AlInAsSb [Pmm2, No. 25] by LDA -> mixing enthalpy with respect to P-4m2 In2AsSb and P-4m2 Al2AsSb 7.589 meV per atom